First-principles data

At the DFT-r2SCAN level, Na2ScNpS4 (P2/m) shows an electron effective mass of 0.58 electron masses.
At the r2SCAN+U level, Mg14ZnVO16 (P4/mmm, no. 123) shows an electron effective mass of 0.39 electron masses.
According to DFT-r2SCAN, KAsTeO6 (P312, no. 149) has an electron effective mass of 0.56 electron masses.
At the DFT-r2SCAN level, K4RhO5 (I4, no. 79) shows an electron effective mass of 38.00 electron masses.
At the r2SCAN+U level, Fe3B7O13Cl (R3c) shows an electron effective mass of 21.00 electron masses.
According to r2SCAN+U+rVV10, CaCo2Mn4O12 (P1) has an electron effective mass of 2.20 electron masses.
According to r2SCAN+rVV10, PtGeS4 (C2/m, no. 12) has an electron effective mass of 0.64 electron masses.
At the DFT-r2SCAN level, orthorhombic lanthanum tantalate shows an electron effective mass of 1.60 electron masses.
At the r2SCAN+rVV10 level, PbLa2I2 (P-3m1, no. 164) shows an electron effective mass of 0.37 electron masses.
According to DFT-r2SCAN, SrMg3(CO3)4 (R32) has an electron effective mass of 1.80 electron masses.
At the DFT-r2SCAN level, silver hexafluoroarsenate (P-31c, no. 163) shows an electron effective mass of 0.62 electron masses.
At the r2SCAN+rVV10 level, Cu2PtBr5 (P1, no. 1) shows an electron effective mass of 0.68 electron masses.
According to r2SCAN+rVV10, K2Au2PaTe4 (C2/m, no. 12) has an electron effective mass of 8.40 electron masses.
At the DFT-r2SCAN level, RbAg3S2 (C2/m, no. 12) shows an electron effective mass of 0.27 electron masses.
According to DFT-r2SCAN, Ba2BiSbO6 (Fm-3m, no. 225) has an electron effective mass of 0.34 electron masses.
According to r2SCAN+rVV10, CsRbKBi (F-43m, no. 216) has an electron effective mass of 0.14 electron masses.
At the r2SCAN+rVV10 level, C20H12N6O2 (P21/c, no. 14) shows an electron effective mass of 4.10 electron masses.
According to r2SCAN+rVV10, C18H6Mg3O12 (R-3, no. 148) has an electron effective mass of 4.80 electron masses.
According to DFT-r2SCAN, AgBiPdS3 (P212121, no. 19) has an electron effective mass of 0.96 electron masses.
At the DFT-r2SCAN level, K2Zr(IO3)6 (R-3, no. 148) shows an electron effective mass of 2.40 electron masses.
According to DFT-r2SCAN, GdHTe (P-6m2) has an electron effective mass of 2.20 electron masses.
According to r2SCAN+rVV10, C14H10Ag2N2O9 (C2/c, no. 15) has an electron effective mass of 3.10 electron masses.
At the r2SCAN+U level, Ti2VO2(PO4)2 (P21/c, no. 14) shows an electron effective mass of 7.80 electron masses.
According to DFT-r2SCAN, CsYW2O8 (P-3m1, no. 164) has an electron effective mass of 1.40 electron masses.